Calculated properties

According to r²SCAN with HSE06's shift, amorphous SiO2–B2O3–P2O5 (73.4 mol% SiO2, 20.3 mol% B2O3, 6.3 mol% P2O5) (remark: a learned potential made the glass) has a calculated Tauc-plot optical bandgap of 7.28 eV and a n(633 nm) of 1.458.

According to r²SCAN with HSE06's shift, amorphous Ti86Si14 oxide (remark: a learned potential made the glass) has a calculated Tauc-plot optical bandgap of 3.99 eV and a n(633 nm) of 2.288.